Calculated properties

At the r2SCAN+D3(BJ) level, TiF2Cl2 [Cmmm] (-0.5% biaxial strain in the (010) plane) shows an a-axis lattice constant of 3.866 angstrom, a b-axis lattice constant of 14.91 angstrom, a cell length c of 3.862 angstrom, a crystal density of 2.339 g cm⁻³, a mean NN distance of 2.050 angstrom and a shortest center-to-vertex distance in the Ti coordination polyhedron of 1.931 angstrom.
At the PBE level, YSc2In2N5 [R3m] (+1.5% uniaxial strain along [11-20], other dimensions held) (remark: doubtful) shows a CBM effective mass of 0.56 m_0.
At the PBE level, triiron tetraselenide [C2/m] (ISPIN = 1) (remark: doubtful: it includes the strain energy of another functional's geometry) shows a ΔE relative to the FM-initialized calculation of 38.57 meV per Fe atom.
At the PET-OMat-S (machine-learned potential) level, Ag3Cu2NiSn2 [Pm] (ε_biax = +4.5% in the (001) plane) shows a mean atomic volume of 17.5 Å³ per atom.
At the PBEsol level, Ti4C3N [Pm-3m] ((001)-plane biaxial strain: +1.6%, cell clamped out of plane) shows a mean NN distance of 2.135 angstrom, a shortest center-to-vertex distance in the N coordination polyhedron of 2.135 angstrom and a longest center-to-vertex distance in the N coordination polyhedron of 2.170 angstrom.
At the PBEsol level, FePtNi3 [I4mm] shows an electronic DOS in a window of about ±0.2 eV centered on the Fermi energy of 1.317 states/eV per atom, a spin polarisation near the Fermi level of -68.71 % and a highest spin magnetic moment among all atomic sites of 2.789 Bohr magnetons.
At the PBEsol level, Hf2TiVO8 [Cm] shows a mean atomic volume of 13.0 Å³ per atom.
At the PBE level, CoPtPd2Si4 [Pm] (+1.5% uniaxial strain along [001]) shows a longest center-to-vertex distance in the Pd coordination polyhedron of 2.914 angstrom and an average lateral strain of -0.521 %.